Simulation summary

Formula  Symmetry  Functional  Volume per atom [A^3/atom]
Ag5Al4  Cmcm, orthorhombic  DFT (r2SCAN)  16.4